First-principles data

## ZrTiO4 (space group C2/m), (100) surface, 5.1 Å film
SevenNet-l3i5 (machine-learned potential) results
γ_surf: 1.01 J/m2

## tetragonal WMoGe2Si2(110) surface (space group P4mm, no. 99), 9.3 Å thick
DFT-PBE results
γ_surf: 1.92 J/m2

## monoclinic cobalt monogermanide(100) surface (space group C2/m, no. 12), 17.1 Å thick
DFT-PBEsol results
γ_surf: 2.00 J/m2

## Pb2TeS (space group R-3m), (11-20) surface, 6.5 Å film
optB88-vdW results
remark: doubtful: it includes the strain energy of another functional's geometry
γ_surf: 0.60 J/m2

## orthorhombic In2GaP3(010) surface (space group Imm2, no. 44), 18.2 Å thick
WC results
remark: doubtful: it includes the strain energy of another functional's geometry
γ_surf: 0.76 J/m2

## Cu (copper), (110) slab, 8.8 Å thick
DFT-PBEsol results
γ_surf: 1.92 J/m2
experimental value: Cu (Fm-3m): mean surface energy = 1.67 J/m²

## Cu4OSe (space group P-43m), (110) surface, 9.9 Å film
DFT-PBEsol results
γ_surf: 0.21 J/m2

## rhombohedral ordered Hf0.5Zr0.5C(10-10) surface (space group R-3m, no. 166), 5.7 Å thick
PET-OMat-S (machine-learned potential) results
γ_surf: 3.40 J/m2

## rhombohedral InAlPAs(11-20) surface (space group R3m, no. 160), 4.0 Å thick
PBE+rVV10L results
remark: doubtful: it includes the strain energy of another functional's geometry
γ_surf: 0.58 J/m2

## hcp zinc metal(0001) surface, 4.9 Å thick
MS2 results
γ_surf: 0.59 J/m2
experimental value: surface energy = 0.4 J/m² (single crystal, (0001) face, 298 K, approximate value, cleavage)

## rhombohedral GaAl3PAs3(11-20) surface (space group R3m, no. 160), 6.0 Å thick
DFT-PBE results
γ_surf: 0.75 J/m2

## tetragonal ordered Si2.5Ge1.5C(100) surface (space group I-4m2, no. 119), 3.6 Å thick
rev-vdW-DF2 results
remark: doubtful: it includes the strain energy of another functional's geometry
γ_surf: 0.88 J/m2

## Ta3N5 (space group Cmcm), (001) surface, 10.3 Å film
PET-OMAD-S (machine-learned potential) results
γ_surf: 1.94 J/m2

## antifluorite diiridium phosphide(111) surface, 9.7 Å thick
DFT (LDA) results
remark: doubtful: it includes the strain energy of another functional's geometry
γ_surf: 2.64 J/m2

## hexagonal close-packed iridium(10-10) surface, 7.1 Å thick
PET-OMat-S (machine-learned potential) results
γ_surf: 2.19 J/m2

## rhombohedral ReRu(11-20) surface (space group R-3m, no. 166), 8.1 Å thick
LDA (VWN) results
remark: doubtful: it includes the strain energy of another functional's geometry
γ_surf: 3.45 J/m2

## rhombohedral SrSi2 (strontium disilicide) (space group R-3m, no. 166), (11-20) slab, 9.7 Å thick
DFT-PBEsol results
γ_surf: 0.97 J/m2

## SnGe2SeTe2 (space group Cm), (010) surface, 8.5 Å film
PW91 results
remark: doubtful: it includes the strain energy of another functional's geometry
γ_surf: 0.17 J/m2

## orthorhombic ordered PdSi0.5Ge0.5(010) surface (space group Pmc2_1, no. 26), 6.2 Å thick
DFT-PBEsol results
γ_surf: 1.71 J/m2

## orthorhombic VWGe2Si2(010) surface (space group Cmmm, no. 65), 16.1 Å thick
DFT-PBEsol results
remark: doubtful: it includes the strain energy of another functional's geometry
γ_surf: 1.99 J/m2

## orthorhombic IrNi2Cu(110) surface (space group Pmmm, no. 47), 4.2 Å thick
DFT-PBEsol results
γ_surf: 2.24 J/m2

## MoSi2-type Hf2Cu(100) surface (space group I4/mmm, no. 139), 4.7 Å thick
DFT-r2SCAN results
remark: doubtful: it includes the strain energy of another functional's geometry
γ_surf: 2.23 J/m2

## Cu2InAlO4 (space group R-3m), (11-20) surface, 7.7 Å film
DFT-PBE results
remark: doubtful: it includes the strain energy of another functional's geometry
γ_surf: 0.65 J/m2

## cubic trisodium bismuthide(110) surface, 8.1 Å thick
DFT-r2SCAN results
γ_surf: 0.43 J/m2

## trigonal ordered InP0.5As0.5(11-20) surface (space group P3m1, no. 156), 8.4 Å thick
DFT-PBE results
remark: doubtful: it includes the strain energy of another functional's geometry
γ_surf: 0.43 J/m2

## 2H-zinc monoselenide(10-10) surface, 7.0 Å thick
DFT-PBE results
γ_surf: 0.27 J/m2
experimental value: ZnSe (F-43m): surface energy = 0.6 J/m² ((110) face, fracture energy, fracture experiments)

## tetragonal GaSb (gallium(III) antimonide) (space group I-4m2, no. 119), (100) slab, 16.6 Å thick
DFT-PBE results
γ_surf: 0.32 J/m2

## CdO (space group F-43m), (110) surface, 5.5 Å film
optB88-vdW results
γ_surf: 0.95 J/m2
experimental value: CdO (Fm-3m): mean surface energy = 0.5 J/m² (rough surface enthalpy from heat of dissolution of powder, heat of solution calorimetry)

## hexagonal TiAl (titanium monoaluminide) (space group P-6m2, no. 187), (11-20) slab, 10.0 Å thick
DFT-PBEsol results
γ_surf: 1.65 J/m2

## SnGeSiN4 (space group P21/m), (100) surface, 14.2 Å film
r2SCAN+D3(BJ) results
γ_surf: 2.25 J/m2

## rhombohedral ordered Ga0.5Al0.5Sb(11-20) surface (space group R3m, no. 160), 8.8 Å thick
SevenNet-l3i5 (machine-learned potential) results
γ_surf: 0.43 J/m2

## hexagonal AuAg3(0001) surface (space group P6_3/mmc, no. 194), 9.4 Å thick
EAM (force field) results
γ_surf: 0.94 J/m2